Pt(CH<sub>3</sub>)<sub>2</sub>(CO)<sub>2</sub> + O<sub>2</sub> + NH<sub>3</sub> thermal ALD of Pt on an Pt(111) substrate, reactants dosed in the order listed (doses: 10 Pa for 2 s then 100 Pa for 10 s then 100 Pa for 10 s, with 5 s purges) was studied in a mean-field microkinetic model on RPBE//rev-vdW-DF2 (worse than guessing on published processes) (remark: this model missed its lab check; the model has no sink for the precursor's carbon, so any that stays limits growth; saturation is unsure, as dense layers rebuild the surface; no growth of Pt, with solid C favoured; that may be false, as this functional puts deposition too far uphill), where its net growth per cycle (GPC) of Pt at 100 °C equals 0.00 atoms/nm².